First-principles data

Compound	Case	Method	Remark	Result
In-Ga-Zn oxide (amorphous, 2:1:2 metal atomic ratio)	O atom (bonded to 2 In and 1 Zn; to 3 In and 1 Zn without the defect; 2.79 Å from the defect) at an O vacancy (charge 0; the missing O was bonded to 3 In and 1 Ga; nearest metals Ga at 1.8 Å, In at 2.0 Å, In at 2.4 Å, In at 2.5 Å and Ga at 3.5 Å)	HSE06 on r2SCAN geometries	such values missed their lab check; a learned potential made the glass	C_Q(¹⁷O) 4.32 MHz
wurtzite SrO	stress-free, space group P63/mmc	HSE06 on r2SCAN+rVV10 geometries	not checked against measurements; the wurtzite cell's phonons weren't tested	theoretical E_gap 4.0 eV
Ru(10-15) with adsorbed CH3NC(CH3)NCH2	-	r2SCAN+rVV10//rev-vdW-DF2	the same calculation in rev-vdW-DF2 missed its lab check on binding energies	harmonic free energy of adsorption at 10 Pa and 200 °C -2.67 eV; harmonic free energy of adsorption at 10 Pa and 300 °C -2.38 eV; harmonic free energy of adsorption at 10 Pa and 400 °C -2.08 eV
amorphous Si3N4 with 4.3 NH2 and 4.3 NH per nm²	reaction N-H* + SiCl4 → N-SiCl3* + HCl, 1.16 nm² cell	optB88-vdW//r2SCAN+rVV10	not checked against measurements; its edge-sharing tetrahedra may be unusually reactive; one patch of a glass that a learned potential made; the adsorbed by-product has given its proton to another atom; the slab has a lower form	adsorbed-product state energy with respect to the isolated reactants -1.94 eV; by-product desorption energy 1.31 eV